DFT results

Mn2SbAs (P-6m2) by PW91 (remark: doubtful: it includes the strain energy of another functional's geometry) → E_mix (ref. MnSb and MnAs, both P63/mmc) 32.89 meV/atom